Computed values

N1 Ta1 V1 (space group P3m1, No. 156), at the lattice parameters of TaVC
functional: GGA-PBEsol
electronic DOS in a window of about ±0.2 eV centered on the Fermi energy: 0.487 states/eV per atom
average vF: 4.617 10⁵ m/s
directionally averaged bare plasma frequency: 5.064 eV
Drude plasma frequency for light polarized in the basal plane: 4.923 eV
unscreened plasma frequency along c: 5.333 eV
directionally averaged resistivity–mean free path product: 10.08 10⁻¹⁶ Ω m²

hexagonal MoP
functional: vdW-DF-C09
electronic DOS in a window of about ±0.2 eV centered on the Fermi energy: 0.385 states/eV per atom
average vF: 6.272 10⁵ m/s